Simulation summary

Crystal, Case, Method, Remark, Log10 of the forward rate constant in s⁻¹ (200 °C), Log10 of the forward rate constant in s⁻¹ (300 °C), Log10 of the forward rate constant in s⁻¹ (400 °C)
AlHF2* → AlHF* + F* on Ir(111), -, harmonic transition-state theory on r²SCAN+rVV10//rev-vdW-DF2, the same calculation in rev-vdW-DF2 missed its lab check on barriers; a bond is so stretched that an adsorbate may be little more than its pieces; no saddle was found on the path, 0.9, 3.1, 4.6
reaction MoH2Cp2* → MoHCp2* + H* on Mo(110) precovered with 1.1 (Cp) per nm², A = 1.75 nm², harmonic transition-state theory on rev-vdW-DF2, "this method missed its lab check on clean surfaces' barriers; an adsorbate's ring lies on the surface, and has nearly left its metal; it may split as it lands; may be too fast, as any rise to the separated fragments isn't counted", 12.2, 12.4, 12.6